{"formula": "bare (101̄0)-oriented wurtzite ZnO surface", "case": "etch step *OH + *OH → *O + H2O(g) (H2O forming from OH and a neighbouring OH; once the site has reacted with 2 HBr), 1.34 nm² cell", "xc": "HSE06-D3(BJ)//r²SCAN+rVV10", "remark": "not checked against measurements; the initial surface may have a lower form", "activation barrier [eV]": 2.12, "reverse barrier (from the adsorbed products) [eV]": 0.91}
{"formula": "OH⁻-induced rupture of the Ge–Ge bond in the model germanium cluster Ge(OH)₃-GeH₃ in water with N(CH₃)₄⁺ present", "case": "3 further explicit waters, etchant at 1 mol/L, its parts already together, associative path", "xc": "ωB97M-V/C-PCM//B3LYP-D4", "remark": "this method missed its lab check", "Gibbs energy of the product complex relative to the separated reactants (25 °C) [kJ/mol]": -5.7}
{"formula": "Rh", "sg": "Fm-3m", "case": "adsorbed atomic N on the (111) surface, unreconstructed, with the B step (close-packed, with a triangular microfacet), on the vicinal (332) surface with terraces 12.3 Å wide, one N per 8.0 Å of step, with N at the step, in an fcc hollow, bonded to 2 Rh of the step's edge and 1 Rh of the terrace", "xc": "PBEsol", "remark": "converged only to about 0.04 eV", "change in the work function from the clean surface's [eV]": 0.28}
{"formula": "loss of one Cl atom from adsorbed HfHCl₂ to the Hf/N-terminated HfN(100) surface, leaving HfHCl* and Cl*", "xc": "harmonic transition-state theory on r²SCAN+rVV10//rev-vdW-DF2", "remark": "the same calculation in rev-vdW-DF2 missed its lab check on barriers", "log10 of the forward rate constant in s⁻¹ (200 °C)": 5.1, "log10 of the forward rate constant in s⁻¹ (300 °C)": 6.4, "log10 of the forward rate constant in s⁻¹ (400 °C)": 7.4, "log10 of the backward rate constant in s⁻¹ (300 °C, per site at unit coverages)": 8.0}
{"formula": "wurtzite AlN", "sg": "P63mc", "case": "W on Al's site, net spin 3 μB at charge 0 and 4 μB at charge -1", "xc": "r2SCAN", "remark": "the spin is unsure", "mass-weighted displacement ΔQ between the charge states (0/-1) [amu^½ Å]": 3.09, "largest displacement of an atom between the charge states (0/-1) [Å]": 0.20}
{"formula": "hafnon (hafnium orthosilicate)", "case": "N–P defect pair (N(O)–P(Si)), in its lowest form at each charge", "xc": "DD-r²SCAN", "remark": "not checked against measurements", "relaxation volume (charge -2, Fermi level at the valence band top) [Å³]": 8.0, "relaxation volume (charge -2, Fermi level at the conduction band bottom) [Å³]": 0.2, "slope of the formation energy with tensile biaxial strain in the (001) plane (charge -2, Fermi level at the valence band top) [meV/%]": -47, "slope of the formation energy with tensile strain under uniaxial stress along [100] (charge -2, Fermi level at the valence band top, minimum over orientations) [meV/%]": -26, "slope of the formation energy with tensile strain under uniaxial stress along [100] (charge -2, Fermi level at the valence band top, maximum over orientations) [meV/%]": -19}
{"formula": "4H-SiC", "sg": "P63mc", "case": "B on C's site next to Si on C's site, 4H polytype, charge 0, spin 1/2, on the quasi-cubic site of C and the quasi-cubic site of C, about C1 symmetry, nucleus: C with 4 Si at 1.88 to 1.89 Å, 3.11 Å from the atom with the most spin", "xc": "DD-PBE0 on HSE06 geometries", "isotropic ¹³C hyperfine coupling a [MHz]": 19.8, "axial ¹³C hyperfine coupling b (A∥ = a + 2b) [MHz]": 5.34, "net spin on the atom (in its Voronoi cell) [electrons]": 0.051}
{"formula": "amorphous InGaZnO_x (In/Ga/Zn molar ratio 4/1/1)", "case": "In atom (bonded to 6 O; 3.83 Å from the defect) at an O vacancy (charge +2; the missing O was bonded to 3 In and 2 Zn; nearest metals In at 2.3 Å, Zn at 2.5 Å, In at 2.5 Å, Zn at 2.5 Å and In at 2.6 Å)", "xc": "HSE06 on r²SCAN geometries", "remark": "such values missed their lab check, which had only other elements; a learned potential made the glass; includes a lasting rearrangement of the glass; the sign means little, as η is near 1", "quadrupole coupling C_Q of ¹¹⁵In [MHz]": 160}